Calculated properties

DFT-PBEsol predicts that the band of the Ga-O stretch of OH bonded to Ga (one mode per cell) at the reacting site after the step O-H* + O-AlCl2* → (O)2AlCl* + HCl (earlier: AlCl3 monomer binds at O-H and loses Cl as HCl) on OH-terminated amorphous InGaZnO4 (6.9 OH nm⁻²) (1.2 nm² cell) (remark: such values missed their lab check in r2SCAN+rVV10; one small patch, and a learned potential made the glass; other bonds also changed, which the equation doesn't show; the product may have lower forms) has a harmonic vibrational frequency of 668 1/cm.
PBEsol ΔSCF on r2SCAN+rVV10 geometries predicts that an O atom (bonded to C, and to Zn of the surface; accepting an H bond from O) of intact adsorbed hexafluoroacetylacetone (enol) on fluorinated wurtzite ZnO(10-10) (F coverage 11.9 nm⁻²) (coverage 0.75 per nm²) (remark: its lab check passed, but had no case like this; the surface is metastable, as it has a lower form; at best metastable, as a reacted form is lower; a bond of the surface opens; less sure, as electrons probably drifted into a level that the hole pulls down) has an E_B(O 1s) (adsorbate-free surface E_vac = 0, calibrated to one experimental line) of 539.30 eV and an E_B(O 1s) − E_B(substrate O 1s) of 2.11 eV.